| compound | system | functional | remark | result |
|---|---|---|---|---|
| β-Si3N4(10-10) with 4.5 NH2 and 4.5 NH per nm² | etch step (*N)3Si(NH2) + HCl(g) → (*N)2SiCl(NH2) + *NH (HCl breaking the Si-N back bond), 1.32 nm² cell | transition-state theory on HSE06-D3(BJ)//r2SCAN+rVV10 | r2SCAN+rVV10 missed its lab check on barriers; a higher saddle may lie on the way; the saddle covers only a later part of the step | log10 of the rate of crossing the barrier in s⁻¹ (from the gas at 1 Torr, per free site, 600 °C) -3.0 |
| Ge(111) with one F on each top Ge atom | etch step (*Ge)3GeF + MeOH(g) → (*Ge)3Ge(OCH3) + HF(g) (MeOH replacing F), 1.25 nm² cell | transition-state theory on r2SCAN+rVV10 | this method missed its lab check on barriers; the products lie above the transition state | log10 of the rate of crossing the barrier in s⁻¹ (from the gas at 1 Torr, per free site, 25 °C) 3.7; log10 of the rate of crossing the barrier in s⁻¹ (from the gas at 1 Torr, per free site, 250 °C) 2.4; log10 of the rate of crossing the barrier in s⁻¹ (from the gas at 1 Torr, per free site, 600 °C) 1.9; log10 of the rate constant of crossing the barrier in s⁻¹ (from the adsorbed state, 25 °C) 5.2; log10 of the rate constant of crossing the barrier in s⁻¹ (from the adsorbed state, 250 °C) 8.3; log10 of the rate constant of crossing the barrier in s⁻¹ (from the adsorbed state, 600 °C) 10.0 |